| compound | space group | system | functional | remark | result |
|---|---|---|---|---|---|
| TiMoS$_2$Se$_2$ | P3m1 | constrained to the WMoS$_2$Se$_2$ lattice | r2SCAN+rVV10 | - | N(E) within ~0.2 eV of E$_F$ 0.160 states/eV per atom |
| Cr3Ge | Pm-3m | - | PBE | - | N(E) within ~0.2 eV of E$_F$ 1.366 states/eV per atom; average band velocity magnitude at E$_F$ 2.393 10⁵ m/s |
| Ga$_2$NP | P-6m2 | constrained to the Al$_2$NP lattice | LDA | doubtful | N(E) within ~0.2 eV of E$_F$ 0.046 states/eV per atom |
| TiNbO$_4$ | Cmmm | - | r²SCAN | - | N(E) within ~0.2 eV of E$_F$ 0.583 states/eV per atom |
| CsCl-type ZnLa | Pm-3m | - | PBEsol | - | N(E) within ~0.2 eV of E$_F$ 1.007 states/eV per atom; average band velocity magnitude at E$_F$ 4.403 10⁵ m/s; shear modulus (VRH average) 26.85 GPa; E$_{Hill}$ 68.87 GPa; C11 72.76 GPa; C12 42.79 GPa |
| HfTiCr$_2$N$_4$ | P2/m | - | PBEsol | - | N(E) within ~0.2 eV of E$_F$ 0.242 states/eV per atom; spin polarisation of the electronic states near the Fermi level -66.69 %; highest spin moment of any atom 2.234 μB |
| Pt$_2$SiGe | Pmc2$_1$ | +1.5% [100] uniaxial strain | PBEsol | - | N(E) within ~0.2 eV of E$_F$ 0.233 states/eV per atom |
| lithium nickel oxide (LiNiO$_2$) | C2/m | ε$_{biax}$ = +1.5% in the (100) plane | PBE | - | N(E) within ~0.2 eV of E$_F$ 0.297 states/eV per atom; average band velocity magnitude at E$_F$ 1.471 10⁵ m/s; spin polarisation of the electronic states near the Fermi level 99.72 %; highest spin moment of any atom 0.726 μB |